First-principles data

formula  system  functional  remark  initial-state contribution to the Zn 1s binding energy shift from the average over Zn atoms in the defect-free film [eV]  initial-state Zn 1s core-level binding energy shift relative to the same atom in the defect-free structure [eV]
amorphous phase of In-Ga-Zn-O with 3:1:1 cation stoichiometry  Zn atom (bonded to 4 O; 3.40 Å from the defect) at an O vacancy holding one H (charge +1; as H on metal; the missing O was bonded to 3 In; nearest metals In at 2.0 Å, In at 2.1 Å, In at 2.2 Å, In at 3.2 Å and Ga at 3.6 Å)  r²SCAN  not checked against measurements; a learned potential made the glass; without the cell's charged background, about 0.2 eV higher per unit of positive charge; with the core hole its sign may differ  0.28  0.01